Ag14 F1 Pt8 (P2/m) | DFT-r2SCAN | D_calc: 13.79 g/cm³ | formation energy ΔE_cp relative to the most competing phases: 36 meV per atom | crystal binding energy relative to isolated atoms: 3.89 eV atom⁻¹ | electronic density of states at the Fermi level N(E_F): 0.34 per eV per atom
Mn4 Mo1 N5 (I4/m), neutral N vacancy, N-rich | DFT-r2SCAN | formation enthalpy: 0.6 eV
Cu3 Mg16 O19 (R-3) | r2SCAN+U | magnetic moment per atom: 0.0 μB per atom
Ge2 Si1 (Cmcm) | the study of doping limits (r2SCAN, against HSE06's band edges) | depth of the n-type pinning level below the bottom of the conduction band: -0.73 eV | E_F − E_V at the p-type doping limit: -1.64 eV
Ti5Re4Hg3 (P4/mmm) | r2SCAN+rVV10 | D_calc: 13.20 g/cm³ | formation energy ΔE_cp relative to the most competing phases: 42 meV per atom | crystal binding energy relative to isolated atoms: 5.21 eV atom⁻¹ | electronic density of states at the Fermi level N(E_F): 0.56 per eV per atom
Ni1 O6 V2 (C2/m) | r2SCAN+U+rVV10 | incompressibility: 102 GPa
B16 Rh1 Ru7 (Imm2) | DFT-r2SCAN | modulus of rigidity (G): 163 GPa | tensile modulus: 413 GPa
K3TaO4 (Pnma) | DFT-HSE06 | calculated direct band gap: 5.78 eV | calculated band gap with SOC: 5.74 eV